| compound | symmetry | system | theory | remark | result |
|---|---|---|---|---|---|
| VP | I41md | (103) surface | r²SCAN | - | surface energy 2.10 J/m2 |
| (1 0 3) TaRhCu surface | Imm2 | - | r²SCAN | - | surface energy 2.56 J/m2 |
| NbMnC | P4/nmm | - | r²SCAN | - | volume 12.4 A^3/atom |
| In₂SnO₅ | P1 | - | r²SCAN+rVV10 | - | volume 12.3 A^3/atom |
| NbMnBe₂ | R3̄m | - | r²SCAN | - | theoretical density 5.78 g/cc; E_compound − E_competing phases 88 meV atom⁻¹; E_coh per atom 4.41 eV atom⁻¹; D(EF) 0.26 per eV per atom |
| Fe2AgGe | P-3 | - | r²SCAN | - | E_f 0.01 eV atom⁻¹ |
| ZrOSe | P2₁3 | - | HSE06 | - | computed VBM–CBM gap 2.93 eV |
| BaCrMoTe4 | P-1 | - | r²SCAN | the magnetic order is undecided | maximum local magnetic moment 3.21 μ_B; Js 0.14 T; modulus of the electron spin polarization P(EF) 23 %; E(lowest non-FM order) − E(FM) 0.0 meV per magnetic atom |
| BaMg₅Bi₄ | P3̄m1 | - | r²SCAN+rVV10 | - | B0 39 GPa |
| Fe₁₃Zr₂O₂₀ | I4̄ | - | r²SCAN | - | net spin moment 0.80 Bohr magnetons per atom |
| Ga8GeAs6Te | F-43m | (331) surface | r²SCAN | may be polar | surface energy 0.76 J/m2 |
| InTaS₄ | P4₁22 | - | r²SCAN+rVV10 | - | net spin moment 0.00 Bohr magnetons per atom |